First-principles data

PBEsol predicts that TaNbV2O10 (Pm) (remark: doubtful: it includes the strain energy of another functional's geometry) has a mixing energy relative to TaVO₅ and NbVO₅ in the Pmc21 structure of 0.047 meV/atom.